DFT results

When 3-hexyne adsorbed on β-Si₃N₄(0001) surface with OH and NH densities of 6.0 and 6.0 nm⁻², respectively (1.50 nm² periodic slab, gas held at 10 Pa) is calculated with transition-state theory on ωB97M-V//r2SCAN+rVV10 (remark: not checked against measurements; the slab has a lower form), the log₁₀ of the equilibrium fractional surface coverage of the undissociated molecule at 250 °C, reactions excluded is -6.9.
We ran transition-state theory on rev-vdW-DF2//r2SCAN+rVV10 on (cyclopentadienyl)trimethoxohafnium adsorbed on a full inhibitor layer of bis(dimethylamino)dimethylsilane (bound by SiMe2(NMe2)2 + H* → SiC4H12N* + C2H7N; 1.7 per nm²) on a-HfO₂ slab with 6.7 surface OH per nm² (1.19 nm² periodic slab, gas held at 10 Pa) (remark: not checked against measurements; one patch of a glass that a learned potential made; with estimated vibrations) and found that its log₁₀ of the equilibrium fractional surface coverage of the undissociated molecule at 250 °C, reactions excluded is -8.6.